Computed values

| Formula | Space group | Case | Functional | Remark | Result |
|---|---|---|---|---|---|
| CdGa4Sb4Se | R3m | free carriers (electrons) | HSE06 + spin-orbit coupling | - | S (900 K, doping 1e+18 cm⁻³) -373 μV/K; S (900 K, doping 1e+19 cm⁻³) -248 μV/K; S (900 K, doping 1e+20 cm⁻³) -170 μV/K |
| ErBi2O4Cl | P4/mmm | free carriers (electrons) | hybrid DFT (HSE06) | - | S (900 K, doping 1e+18 cm⁻³) -479 μV/K; S (900 K, doping 1e+19 cm⁻³) -284 μV/K; S (900 K, doping 1e+20 cm⁻³) -116 μV/K |
| La4SiO8 | Pnma | p-type conduction | r²SCAN + spin-orbit coupling | - | S (900 K, doping 1e+18 cm⁻³) 795 μV/K; S (900 K, doping 1e+19 cm⁻³) 597 μV/K; S (900 K, doping 1e+20 cm⁻³) 398 μV/K; S (900 K, doping 1e+21 cm⁻³) 200 μV/K |
| Ba(AsF6)F | P-1 | free carriers (electrons) | r²SCAN + spin-orbit coupling | - | S (900 K, doping 1e+18 cm⁻³) -637 μV/K; S (900 K, doping 1e+19 cm⁻³) -439 μV/K; S (900 K, doping 1e+20 cm⁻³) -246 μV/K; S (900 K, doping 1e+21 cm⁻³) -80 μV/K |
| PbO | Pnma | free carriers (electrons) | r²SCAN + spin-orbit coupling | - | S (900 K, doping 1e+18 cm⁻³) -618 μV/K; S (900 K, doping 1e+19 cm⁻³) -421 μV/K; S (900 K, doping 1e+20 cm⁻³) -232 μV/K; S (900 K, doping 1e+21 cm⁻³) -83 μV/K |
| In2Ti2O7 | C2/m | holes | r²SCAN + spin-orbit coupling | - | S (900 K, doping 1e+18 cm⁻³) 859 μV/K; S (900 K, doping 1e+19 cm⁻³) 661 μV/K; S (900 K, doping 1e+20 cm⁻³) 462 μV/K; S (900 K, doping 1e+21 cm⁻³) 264 μV/K |
| Zn3InGaO6 | R3m | p-type conduction | r²SCAN + spin-orbit coupling | - | S (900 K, doping 1e+18 cm⁻³) 739 μV/K; S (900 K, doping 1e+19 cm⁻³) 542 μV/K; S (900 K, doping 1e+20 cm⁻³) 344 μV/K; S (900 K, doping 1e+21 cm⁻³) 155 μV/K |
| Ba2YAg5S6 | C2/m | holes | HSE06 + spin-orbit coupling | - | S (900 K, doping 1e+18 cm⁻³) 672 μV/K; S (900 K, doping 1e+19 cm⁻³) 475 μV/K; S (900 K, doping 1e+20 cm⁻³) 283 μV/K; S (900 K, doping 1e+21 cm⁻³) 132 μV/K |
| Cs2SiP2 | Ibam | electrons | r²SCAN + spin-orbit coupling | - | S (900 K, doping 1e+18 cm⁻³) -745 μV/K; S (900 K, doping 1e+19 cm⁻³) -547 μV/K; S (900 K, doping 1e+20 cm⁻³) -349 μV/K; S (900 K, doping 1e+21 cm⁻³) -157 μV/K |
| AlRhF6 | R-3 | p-type conduction | r²SCAN + spin-orbit coupling | The holes are so heavy that they may hop rather than move in bands, which the calculation assumes | S (900 K, doping 1e+18 cm⁻³) 894 μV/K; S (900 K, doping 1e+19 cm⁻³) 696 μV/K; S (900 K, doping 1e+20 cm⁻³) 497 μV/K; S (900 K, doping 1e+21 cm⁻³) 298 μV/K |
| Na3Ga(HPO4)(PO4)(OH) | C2/m | free carriers (electrons) | HSE06 + spin-orbit coupling | - | S (900 K, doping 1e+18 cm⁻³) -545 μV/K; S (900 K, doping 1e+19 cm⁻³) -348 μV/K; S (900 K, doping 1e+20 cm⁻³) -165 μV/K |
| Cs2PtI6 | Fm-3m | holes | r²SCAN + spin-orbit coupling | The undoped crystal's own electrons and holes change the coefficient by 10 μV/K or more up to 10¹⁹ per cm³ at 600 K and up to 10²⁰ at 900 K, and the second set's often at heavier doping and lower temperature too. Those values, of which some even have their sign reversed, hang on the gap, and on giving electrons and holes the same relaxation time. r2SCAN usually makes a gap too narrow. HSE06 gives these bands a gap of 1.04 eV | S (900 K, doping 1e+18 cm⁻³) -191 μV/K; S (900 K, doping 1e+19 cm⁻³) -37 μV/K; S (900 K, doping 1e+20 cm⁻³) 331 μV/K; S (900 K, doping 1e+21 cm⁻³) 178 μV/K |
| half-Heusler HoNiSb | - | p-type conduction | hybrid DFT (HSE06) | - | S (900 K, doping 1e+18 cm⁻³) 72 μV/K; S (900 K, doping 1e+19 cm⁻³) 186 μV/K; S (900 K, doping 1e+20 cm⁻³) 199 μV/K; S (900 K, doping 1e+21 cm⁻³) 70 μV/K |
| Ba2ScO3F | I4mm | free carriers (electrons) | HSE06 + spin-orbit coupling | - | S (900 K, doping 1e+18 cm⁻³) -560 μV/K; S (900 K, doping 1e+19 cm⁻³) -363 μV/K; S (900 K, doping 1e+20 cm⁻³) -177 μV/K; S (900 K, doping 1e+21 cm⁻³) -66 μV/K |
| Cd2(SO4)(OH)2 | C2/c | free carriers (electrons) | HSE06 + spin-orbit coupling | - | S (900 K, doping 1e+18 cm⁻³) -529 μV/K; S (900 K, doping 1e+19 cm⁻³) -332 μV/K; S (900 K, doping 1e+20 cm⁻³) -151 μV/K |
| ordered Ag2Te0.75Se0.25 | P1 | free carriers (electrons) | r²SCAN + spin-orbit coupling | The undoped crystal's own electrons and holes change the coefficient by 10 μV/K or more up to 10¹⁹ per cm³ at 600 K and up to 10¹⁹ at 900 K, and the second set's often at heavier doping and lower temperature too. Those values hang on the gap, and on giving electrons and holes the same relaxation time. r2SCAN usually makes a gap too narrow. HSE06 gives these bands a gap of 0.56 eV | S (900 K, doping 1e+18 cm⁻³) -122 μV/K; S (900 K, doping 1e+19 cm⁻³) -160 μV/K; S (900 K, doping 1e+20 cm⁻³) -101 μV/K |
| PbFCl-type BiOBr | - | free carriers (electrons) | HSE06 + spin-orbit coupling | - | S (900 K, doping 1e+18 cm⁻³) -573 μV/K; S (900 K, doping 1e+19 cm⁻³) -376 μV/K; S (900 K, doping 1e+20 cm⁻³) -191 μV/K; S (900 K, doping 1e+21 cm⁻³) -63 μV/K |
| ordered Sr0.8Ca0.2S | I4/mmm | p-type conduction | HSE06 + spin-orbit coupling | - | S (900 K, doping 1e+18 cm⁻³) 711 μV/K; S (900 K, doping 1e+19 cm⁻³) 513 μV/K; S (900 K, doping 1e+20 cm⁻³) 319 μV/K; S (900 K, doping 1e+21 cm⁻³) 152 μV/K |
| HoTe3 | Cmcm | p-type conduction | r²SCAN + spin-orbit coupling | The undoped crystal's own electrons and holes change the coefficient by 10 μV/K or more up to 10²¹ per cm³ at 300 K, up to 10²¹ at 600 K and up to 10²¹ at 900 K, and the second set's often at heavier doping and lower temperature too. Those values, of which some even have their sign reversed, hang on the overlap, and on giving electrons and holes the same relaxation time. r2SCAN can close a real gap | S (900 K, doping 1e+18 cm⁻³) -9 μV/K; S (900 K, doping 1e+19 cm⁻³) -9 μV/K; S (900 K, doping 1e+20 cm⁻³) -9 μV/K; S (900 K, doping 1e+21 cm⁻³) -11 μV/K |
| CaTiSi2O7 | C2 | p-type conduction | r²SCAN + spin-orbit coupling | - | S (900 K, doping 1e+18 cm⁻³) 814 μV/K; S (900 K, doping 1e+19 cm⁻³) 616 μV/K; S (900 K, doping 1e+20 cm⁻³) 418 μV/K; S (900 K, doping 1e+21 cm⁻³) 224 μV/K |
| M-YTaO4 | C2/c | electrons | HSE06 + spin-orbit coupling | - | S (900 K, doping 1e+18 cm⁻³) -771 μV/K; S (900 K, doping 1e+19 cm⁻³) -572 μV/K; S (900 K, doping 1e+20 cm⁻³) -375 μV/K; S (900 K, doping 1e+21 cm⁻³) -183 μV/K |
| CaGaSn | P63/mmc | electrons | r²SCAN + spin-orbit coupling | The undoped crystal's own electrons and holes change the coefficient by 10 μV/K or more up to 10²¹ per cm³ at 300 K, up to 10²¹ at 600 K and up to 10²¹ at 900 K, and the second set's often at heavier doping and lower temperature too. Those values hang on the overlap, and on giving electrons and holes the same relaxation time. r2SCAN can close a real gap. HSE06 gives these bands no gap | S (900 K, doping 1e+18 cm⁻³) -36 μV/K; S (900 K, doping 1e+19 cm⁻³) -37 μV/K; S (900 K, doping 1e+20 cm⁻³) -40 μV/K; S (900 K, doping 1e+21 cm⁻³) -55 μV/K |
| Nb2FePdSn2 | I-42d | free carriers (electrons) | HSE06 + spin-orbit coupling | - | S (900 K, doping 1e+18 cm⁻³) -200 μV/K; S (900 K, doping 1e+19 cm⁻³) -450 μV/K; S (900 K, doping 1e+20 cm⁻³) -299 μV/K; S (900 K, doping 1e+21 cm⁻³) -134 μV/K |
| Sb2O(SO4)(TeO3) | P-1 | p-type conduction | HSE06 + spin-orbit coupling | - | S (900 K, doping 1e+18 cm⁻³) 738 μV/K; S (900 K, doping 1e+19 cm⁻³) 540 μV/K; S (900 K, doping 1e+20 cm⁻³) 343 μV/K; S (900 K, doping 1e+21 cm⁻³) 155 μV/K |
| ZnGeN2 | I-42d | holes | r²SCAN + spin-orbit coupling | - | S (900 K, doping 1e+18 cm⁻³) 778 μV/K; S (900 K, doping 1e+19 cm⁻³) 580 μV/K; S (900 K, doping 1e+20 cm⁻³) 385 μV/K; S (900 K, doping 1e+21 cm⁻³) 206 μV/K |
| paratellurite (TeO2) | - | p-type conduction | HSE06 + spin-orbit coupling | - | S (900 K, doping 1e+18 cm⁻³) 823 μV/K; S (900 K, doping 1e+19 cm⁻³) 625 μV/K; S (900 K, doping 1e+20 cm⁻³) 426 μV/K; S (900 K, doping 1e+21 cm⁻³) 229 μV/K |
| ordered Hg0.25Cd0.75Te | P-4m2 | free carriers (electrons) | HSE06 + spin-orbit coupling | - | S (900 K, doping 1e+18 cm⁻³) -318 μV/K; S (900 K, doping 1e+19 cm⁻³) -148 μV/K |
| Ag3PS4 | P-43n | electrons | HSE06 + spin-orbit coupling | - | S (900 K, doping 1e+18 cm⁻³) -456 μV/K; S (900 K, doping 1e+19 cm⁻³) -263 μV/K; S (900 K, doping 1e+20 cm⁻³) -107 μV/K |
| K2Pt(CN)6 | P-31m | holes | HSE06 + spin-orbit coupling | The holes are so heavy that they may hop rather than move in bands, which the calculation assumes | S (900 K, doping 1e+18 cm⁻³) 778 μV/K; S (900 K, doping 1e+19 cm⁻³) 580 μV/K; S (900 K, doping 1e+20 cm⁻³) 381 μV/K; S (900 K, doping 1e+21 cm⁻³) 177 μV/K |
| CuGaTe2 | P3m1 | p-type conduction | r²SCAN + spin-orbit coupling | The undoped crystal's own electrons and holes change the coefficient by 10 μV/K or more up to 10²⁰ per cm³ at 300 K, up to 10²¹ at 600 K and up to 10²¹ at 900 K, and the second set's often at heavier doping and lower temperature too. Those values, of which some even have their sign reversed, hang on the overlap, and on giving electrons and holes the same relaxation time. r2SCAN can close a real gap | S (900 K, doping 1e+18 cm⁻³) -80 μV/K; S (900 K, doping 1e+19 cm⁻³) -79 μV/K; S (900 K, doping 1e+20 cm⁻³) -69 μV/K; S (900 K, doping 1e+21 cm⁻³) 48 μV/K |
| CuAl3Se5 | P1 | p-type conduction | r²SCAN + spin-orbit coupling | - | S (900 K, doping 1e+18 cm⁻³) 802 μV/K; S (900 K, doping 1e+19 cm⁻³) 604 μV/K; S (900 K, doping 1e+20 cm⁻³) 406 μV/K; S (900 K, doping 1e+21 cm⁻³) 212 μV/K |
| MgAlO(PO4) | P21/c | electrons | HSE06 + spin-orbit coupling | - | S (900 K, doping 1e+18 cm⁻³) -544 μV/K; S (900 K, doping 1e+19 cm⁻³) -347 μV/K; S (900 K, doping 1e+20 cm⁻³) -164 μV/K |